Computed values

With r²SCAN+U, we obtain for Co2O(PO4) (I4_1/amd) a reflectance (450 nm) of 7 %, a reflectance (550 nm) of 6 %, a reflectance (633 nm) of 11 % and a reflectance (650 nm) of 11 %.